{"formula": "zinc-blende ZnTe", "case": "Al substitutional on Zn, N_defect = 1e20 cm^-3, charge state +1, free-carrier scattering omitted", "xc": "r2SCAN + T-matrix and Boltzmann transport", "remark": "this method missed its lab check on dopants that give free carriers", "mean inverse phonon lifetime at 0.5 THz from the defect mass difference alone [ns⁻¹]": 0.0081, "mean inverse phonon lifetime at 1 THz from the defect mass difference alone [ns⁻¹]": 0.20, "mean inverse phonon lifetime at 1.5 THz from the defect mass difference alone [ns⁻¹]": 2.5, "mean inverse phonon lifetime at 2 THz from the defect mass difference alone [ns⁻¹]": 10}
{"formula": "IGZO (ZnInGaO4)", "sg": "R3m, rhombohedral", "case": "Mg substitutional on Zn, modeled as ordered, uncharged defects at 1E20/cm³", "xc": "HSE06 (partly with r2SCAN force constants) + T-matrix and Boltzmann transport", "remark": "the same calculation in r2SCAN missed its lab check; the real, disordered material conducts heat much less well", "mean inverse phonon lifetime at 1.5 THz from the defect mass difference alone [ns⁻¹]": 0.17}
{"formula": "β-gallia", "sg": "C2/m, monoclinic", "case": "Pd substitutional on Ga, octahedral Ga position, defect charge +1, N_defect = 1 x 10^20 cm^-3, carrier scattering of phonons omitted", "xc": "r2SCAN + T-matrix and Boltzmann transport", "remark": "this method missed its lab check on dopants that give free carriers", "mean inverse phonon lifetime at 1.5 THz from the defect mass difference alone [ns⁻¹]": 0.14, "mean inverse phonon lifetime at 2 THz from the defect mass difference alone [ns⁻¹]": 0.57, "mean inverse phonon lifetime at 3 THz from the defect mass difference alone [ns⁻¹]": 4.4, "mean inverse phonon lifetime at 4 THz from the defect mass difference alone [ns⁻¹]": 17, "mean inverse phonon lifetime at 6 THz from the defect mass difference alone [ns⁻¹]": 11}
{"formula": "zinc-blende AlP", "sg": "F-43m", "case": "Fe on Al's site, neutral, 5 unpaired electrons, 1e20 defects/cm³", "xc": "PBEsol (partly with r2SCAN force constants) + T-matrix and Boltzmann transport", "remark": "the same calculation in r2SCAN missed its lab check; leaves out scattering by the defect's spin or reorientation", "mean inverse phonon lifetime at 1 THz from the defect mass difference alone [ns⁻¹]": 0.052, "mean inverse phonon lifetime at 1.5 THz from the defect mass difference alone [ns⁻¹]": 0.34, "mean inverse phonon lifetime at 2 THz from the defect mass difference alone [ns⁻¹]": 1.6, "mean inverse phonon lifetime at 3 THz from the defect mass difference alone [ns⁻¹]": 31, "mean inverse phonon lifetime at 4 THz from the defect mass difference alone [ns⁻¹]": 34, "mean inverse phonon lifetime at 6 THz from the defect mass difference alone [ns⁻¹]": 20}